First-principles data

With vdW-DF-C09, we obtain for cubic ZrCu₂Sn (Fm-3m) a near-Fermi-level density of states (DOS, window half-width ≈ 0.2 eV) of 0.422 states/eV per atom, an average vF of 4.923 10⁵ m/s, a shear modulus (VRH average) of 36.93 GPa, a Young's modulus (Voigt–Reuss–Hill average) of 101.6 GPa, an elastic stiffness constant C11 of 160.4 GPa and an elastic stiffness constant C12 of 123.5 GPa. With HSE, we obtain for rhombohedral MgCdZn₂Te₄ (R3m) a calculated bandgap of 1.9 eV. With r²SCAN, we obtain for orthorhombic ScInN₂ (Pmn2₁) a volume per atom of 15 Å³/atom. With r²SCAN, we obtain for SrPtCuZn (R3m) a calculated bandgap of 0.0 eV. Calculations on orthorhombic BaSrCu₄ (Immm) with PET-OMat-S (machine-learned potential) yield a bulk modulus of 42 GPa. Calculations on hexagonal TaZn₃ (P-6m2) with GGA-PBEsol (remark: doubtful) yield a Drude plasma energy ħω_p along the c axis of 3.914 eV and a ρλ along the c-axis of 19.55 10⁻¹⁶ Ω m². Calculations on tetragonal PtCu₄ (I4/m) with GGA-PBEsol yield an enthalpy of formation of -0.1 eV/atom. With r²SCAN, we obtain for Sr5CaAg4Zn2 (C2/m) (at 4 GPa) a lowest optical-branch frequency at the BZ center (negative for an imaginary mode) of 33.76 1/cm.